Simulation summary

[DFT-LDA] rhombohedral BeHg3TeS3 [No. 160], uniaxial strain ∥ [1-100]: -2.4%: volume = 23.2 Å³/atom
[LAK] orthorhombic Ti3VCN3 [No. 25]: calculated band gap = 0.00 eV
[DFT (PBEsol)] rhombohedral ordered Sn0.1Si0.9 [No. 160]: lowest optical phonon at the zone centre (negative if imaginary) = 53.83 cm⁻¹, mean lattice thermal conductivity at 300 K = 36.53 W/(m K), lattice thermal conductivity across the c axis at 300 K = 48.28 W/(m K), mean lattice thermal conductivity at 300 K with a single isotope of each element = 39.09 W/(m K)
[DFT (PBEsol)] tetragonal GaB4As4Sb [No. 82]: hole mass (harmonic mean over directions) = 0.267 m_e, shear modulus (Hill average) = 93.23 GPa, Young's modulus (Hill average) = 220.0 GPa, elastic constant C11 = 222.0 GPa, elastic constant C12 = 51.71 GPa, elastic constant C13 = 67.60 GPa
[SCAN+rVV10] tetragonal ordered MgGe0.5Sn0.5 [No. 139]: volume = 20.7 Å³/atom
[HSE06 hybrid DFT] orthorhombic SnGe2Pb2 [No. 44]: calculated band gap = 0.00 eV
[DFT (PBEsol)] monoclinic Ti6Al2InN3 [No. 12]: density of states within about 0.4 eV of the Fermi level = 0.507 states/eV per atom, shear modulus (Hill average) = 100.7 GPa, Young's modulus (Hill average) = 249.1 GPa, highest zone-centre vibration of the computed cell = 625.5 cm⁻¹, energy of mixing from Ti2InN and Ti2AlN in the R-3m structure = 2.929 meV/atom, Poisson's ratio (Hill average) = 0.237
[revPBE0] trigonal TlMgRhI6 [No. 149]: calculated band gap = 2.91 eV
[HSE06+D3(BJ)] monoclinic ordered CdBr0.75Cl1.25 [No. 6] (remark: doubtful): hole mass (harmonic mean over directions) = 1.193 m_e
[MS-B86bl] tetragonal LaZn2P2 [No. 139]: calculated band gap = 0.00 eV
[TASK] tetragonal Ga3PAs2 [No. 119], +2.4% isotropic strain within the (001) plane: calculated band gap = 1.69 eV
[PET-MAD-S 1.6 (machine-learned potential)] BaPbF6 [R-3]: elastic constant C44 = 14.66 GPa, Poisson's ratio (Hill average) = 0.267, longitudinal speed of sound in a polycrystal = 3.398 km/s, transverse speed of sound in a polycrystal = 1.915 km/s, elastic Debye temperature = 256.8 K
[rVV10] LaTiO [P4/nmm]: density of states within about 0.2 eV of the Fermi level = 1.134 states/eV per atom, spin polarisation near the Fermi level = -30.00 %, shear modulus (Hill average) = 48.50 GPa, Young's modulus (Hill average) = 126.1 GPa, elastic constant C11 = 159.5 GPa, elastic constant C12 = 105.8 GPa
[r2SCAN meta-GGA] trigonal ordered Mg0.5Zn0.5S [No. 156], uniaxial strain ∥ [1-100]: +1%: energy relative to the unstrained cell = 0.485 meV/atom, uniaxial stress, positive in tension = 0.738 GPa
[DFT (PBEsol)] rhombohedral Be2Hg2Zn3Te7 [No. 160]: hole mass (harmonic mean over directions) = 0.183 m_e, shear modulus (Hill average) = 21.98 GPa, Young's modulus (Hill average) = 57.37 GPa, elastic constant C11 = 78.40 GPa, elastic constant C12 = 31.60 GPa
[OFR2] hexagonal Ti2Cd [No. 194]: net magnetic moment = 0.68 μB/atom
[DFT-LDA] hexagonal Ti4SiC2Sb [No. 187]: formation energy = -0.82 eV/atom
[DFT (PBEsol)] B7NAs6 [R3] (remark: doubtful: the k-points may have missed a band edge, or a crossing of bands): calculated band gap = 1.55 eV
[DFT (PBEsol)] rhombohedral RbYSeTe [No. 160]: static dielectric constant = 13.0
[mBEEF] cubic K2HgSe [No. 225]: mean electron effective mass = 0.44 m_e
[HSE06 hybrid DFT] Mn2SnS4 [Cmmm], +1.5% shear strain between [010] and [100]: calculated smallest direct gap = 2.092 eV, largest spin moment on one atom = 4.548 μB, energy relative to the unstrained cell = 0.529 meV/atom, shear stress = 0.552 GPa
[HSE06 hybrid DFT] cubic HfMnRuRh [No. 216]: volume = 15.6 Å³/atom
[DFT (PBEsol)] tetragonal Ta2Pb [No. 139]: density of states within about 0.2 eV of the Fermi level = 0.427 states/eV per atom, mean Fermi velocity = 5.260 10⁵ m/s, shear modulus (Hill average) = 79.55 GPa, Young's modulus (Hill average) = 204.4 GPa, elastic constant C11 = 245.8 GPa, elastic constant C12 = 140.6 GPa
[r2SCAN meta-GGA] Sn [P-62m]: density = 7.288 g/cm³, mean distance to the nearest neighbour = 3.219 Å, lattice constant a = 9.271 Å, lattice constant c = 3.270 Å, mean distance from the Sn site to its first shell of neighbours = 3.380 Å; vs measured: Sn (white tin (tetragonal), I41/amd): density = 7.31 g/cm³
[DFT (PBEsol)] cubic ordered Mg0.25Hg0.75Se [No. 221]: volume = 22.3 Å³/atom
[r2SCAN meta-GGA] rhombohedral ordered Hg0.25Zn0.75S0.75Te0.25 [No. 160], uniaxial strain ∥ [1-100]: -0.8%: volume = 22.9 Å³/atom
[DD-RSH-CAM] Zn2SnSiN4 [I-4], -2% biaxial strain in the (001) plane: calculated smallest direct gap = 3.422 eV
[r2SCAN meta-GGA] tetragonal K2Cd2F4BrCl [No. 107]: density = 3.741 g/cm³, mean distance to the nearest neighbour = 2.371 Å, lattice constant a = 5.988 Å, lattice constant c = 12.24 Å, mean distance from the K site to its 4 nearest neighbours = 2.665 Å
[DFT (PBEsol)] orthorhombic Rb2PdF3Br [No. 38] (remark: doubtful): hole mass (harmonic mean over directions) = 2.456 m_e
[HSE06 hybrid DFT] tetragonal LuMo5 [No. 123], +1% strain along [100], no Poisson relaxation (remark: without LO-TO splitting): highest zone-center phonon frequency = 276 cm-1
[HSE06 hybrid DFT] orthorhombic Ba2Ag3Ga [No. 25]: lowest optical phonon at the zone centre (negative if imaginary) = 59.66 cm⁻¹
[DFT-LDA] orthorhombic Sc2SeS2 [No. 43]: hole mass (harmonic mean over directions) = 0.371 m_e